DFT results

monoclinic ZrO2 (P21/c), nearest-neighbor V_O–Nb_Zr pair, charge 0, spin 1/2, on the O site with 4 Zr at a mean 2.21 Å, about C1 symmetry, nucleus: O with 1 Nb at 2.04 Å and 2 Zr at 2.07 to 2.14 Å, 2.04 Å from the atom with the most spin
functional: DD-PBE0 on HSE06 geometries
isotropic ¹⁷O hyperfine constant A_iso: 1.88 MHz
¹⁷O dipolar hyperfine coupling T (A∥ = a_iso + 2T): -4.78 MHz
net spin within the atom's Voronoi cell: 0.046 electrons

ordered Hf0.5Zr0.5O2 (Pc), Co_Hf defect, polar orthorhombic phase, Hf and Zr in alternate (001) planes, charge -2, spin 3/2, about C1 symmetry, nucleus: O with 2 Zr at 1.98 to 2.08 Å and 1 Co at 2.13 Å, 2.13 Å from the atom with the most spin, mean of 2 alike
functional: HSE06
isotropic ¹⁷O hyperfine constant A_iso: -10.6 MHz
¹⁷O dipolar hyperfine coupling T (A∥ = a_iso + 2T): -2.26 MHz
¹⁷O NQCC: 1.37 MHz
asymmetry parameter of the electric-field-gradient (EFG) tensor: 0.87
net spin within the atom's Voronoi cell: 0.032 electrons
site-projected net spin of s character (PAW sphere): 0.004 electrons

corundum (Al2O3), nearest-neighbor O_i–Hf_Al pair, charge 0, spin 1/2, about C1 symmetry, nucleus: O with 2 O at 1.88 to 2.12 Å, 2 Al at 1.89 to 1.91 Å and 1 Hf at 2.08 Å, part of the defect, 1.88 Å from the atom with the most spin
functional: r2SCAN on HSE06 geometries
remark: this charge is never the stable one; in a test radical the isotropic part was over 25% off the all-electron value
isotropic ¹⁷O hyperfine constant A_iso: -130 MHz
¹⁷O dipolar hyperfine coupling T (A∥ = a_iso + 2T): -69.4 MHz

HfO2 (Pca21), Si on Hf's site next to Ti on Hf's site, charge -3, spin 3/2, about C1 symmetry, nucleus: O with 1 Si at 1.68 Å and 2 Hf at 2.17 to 2.22 Å, 3.65 Å from the atom with the most spin
functional: PBEsol on HSE06 geometries
remark: a state with opposed spins is lower; the ground state is unsure; the electron may be partly the host's own
isotropic ¹⁷O hyperfine constant A_iso: -22.2 MHz
¹⁷O dipolar hyperfine coupling T (A∥ = a_iso + 2T): -3.17 MHz
net spin within the atom's Voronoi cell: 0.066 electrons

beta-Ga2O3, nearest-neighbor Mg_Ga–Al_Ga pair, charge 0, spin 1/2, on the Ga site with 6 O at a mean 2.00 Å and the Ga site with 6 O at a mean 2.00 Å, about C1 symmetry, nucleus: O with 1 Ga at 1.93 Å, 1 Al at 2.00 Å and 1 Mg at 2.17 Å, with the most spin
functional: DD-PBE0 on HSE06 geometries
isotropic ¹⁷O hyperfine constant A_iso: -53.9 MHz
¹⁷O dipolar hyperfine coupling T (A∥ = a_iso + 2T): -129 MHz
¹⁷O NQCC: -14.1 MHz
net spin within the atom's Voronoi cell: 0.869 electrons

rutile (TiO2), Os_Ti defect, charge -1, spin 1/2, about C2h symmetry, nucleus: O with 2 Ti at 1.89 to 1.95 Å and 1 Os at 2.02 Å, 2.02 Å from the atom with the most spin, mean of 2 alike
functional: DD-PBE0 on HSE06 geometries
isotropic ¹⁷O hyperfine constant A_iso: -1.34 MHz
¹⁷O dipolar hyperfine coupling T (A∥ = a_iso + 2T): -6.71 MHz
¹⁷O NQCC: -3.48 MHz
net spin within the atom's Voronoi cell: 0.048 electrons

rutile GeO2 (P42/mnm), Ir on Ge's site, charge +1, spin 1, about D2h symmetry, nucleus: O with 2 Ge at 1.89 to 1.95 Å and 1 Ir at 1.93 Å, 1.93 Å from the atom with the most spin, mean of 4 alike
functional: DD-PBE0 on HSE06 geometries
isotropic ¹⁷O hyperfine constant A_iso: -6.78 MHz
¹⁷O dipolar hyperfine coupling T (A∥ = a_iso + 2T): -11.6 MHz
¹⁷O NQCC: 5.99 MHz
net spin within the atom's Voronoi cell: 0.128 electrons